First-principles data

## ordered GaAs0.5Sb0.5(100) (space group P21, #4), d_slab = 11.4 Å
GGA-PBEsol results
work function Φ: 4.52 eV

## barium technetium oxide (Ba3TcO6) (space group C2/m, #12), (010) face, d_slab = 12.0 Å
r²SCAN results
work function Φ: 2.51 eV

## Hf2N (space group Pnnm), (001) surface, 9.6 Å film
r2SCAN+D3(BJ)-ATM results
work function Φ: 3.27 eV

## YSc8 (space group I4/mmm), (110) surface, 20.7 Å film
HSE06 results
work function Φ: 2.76 eV

## tin arsenide (SnAs) (space group I4mm, #107), (100) face, d_slab = 9.9 Å
LDA+SOC results
work function Φ: 4.95 eV

## cobalt gallium germanide (CoGaGe) (space group F-43m, #216), (110) face, d_slab = 7.9 Å
r²SCAN results
work function Φ: 4.65 eV

## Sr-Mg-Sn compound Sr2Mg6Sn3 (space group P-62m, #189), (10-10) face, d_slab = 22.4 Å
r2SCAN+rVV10 results
work function Φ: 3.43 eV

## ruthenium boride (RuB) (space group P63/mmc, #194), (10-10) face, d_slab = 9.8 Å
SG4 results
work function Φ: 5.04 eV

## Fe-Pt-Pd compound FePt4Pd (space group P4/mmm, #123), (110) face, d_slab = 7.7 Å
vdW-DF2 results
work function Φ: 5.29 eV

## Mo-Fe-Pt compound MoFe2Pt3 (space group P4/mmm, #123), (101) face, d_slab = 10.5 Å
GGA-PBEsol results
work function Φ: 4.79 eV

## TiAl5 (space group C2/m), (100) surface, 11.7 Å film
GGA-PBEsol results
work function Φ: 4.06 eV

## In4SbTe3(100) (space group I4/mmm, #139), d_slab = 15.3 Å
SOGGA results
work function Φ: 4.28 eV

## Ba-La-Ag compound Ba3LaAg4 (space group P4/mmm, #123), (110) face, d_slab = 11.1 Å
r²SCAN results
work function Φ: 2.37 eV

## Ta-Nb compound Ta8Nb3 (space group C2/m, #12), (100) face, d_slab = 7.7 Å
GGA-PBEsol results
work function Φ: 3.97 eV

## Zr-Fe-Ag compound Zr4FeAg, (110) slab, approximately 9 Å thick
r²SCAN results
work function Φ: 3.20 eV

## Mg-In-Bi compound Mg2InBi (space group Pmmn, #59), (100) face, d_slab = 13.3 Å
rev-vdW-DF2 results
remark: doubtful: the cells may differ in a second way, such as a distortion that only some of them made, so their differences needn't come from the stated change
work function Φ: 4.00 eV

## Mg-Au-In compound MgAuIn (space group F-43m, #216), (110) face, d_slab = 4.5 Å
r²SCAN results
work function Φ: 3.97 eV

## Nb-Rh-Au compound NbRhAu (space group I4mm, #107), (110) face, d_slab = 9.5 Å
r²SCAN results
work function Φ: 4.83 eV

## Mg-V-Rh compound MgV2Rh3 (space group P4/mmm, #123), (101) face, d_slab = 10.9 Å
HSE06 results
work function Φ: 4.09 eV

## ordered Ti2In0.5Ga0.5(100) (space group C2/m, #12), d_slab = 13.5 Å
r2SCAN+SOC results
work function Φ: 3.85 eV

## Sc-Ni-Cu compound ScNiCu (space group Cmcm, #63), (100) face, d_slab = 3.9 Å
HSEsol results
work function Φ: 3.92 eV

## Co-Pd-Ni compound CoPdNi2 (space group P-6m2, #187), (11-20) face, d_slab = 3.8 Å
HSE06 results
work function Φ: 4.34 eV

## Zr-Co-Ga compound Zr3Co2Ga4 (space group C2/m, #12), (110) face, d_slab = 14.9 Å
HSE06 results
work function Φ: 3.95 eV

## Fe3PtNi3 (space group I4mm), (100) surface, 3.8 Å film
r²SCAN results
remark: doubtful: the cell's symmetry or starting geometry may have kept it from a lower structure
work function Φ: 4.14 eV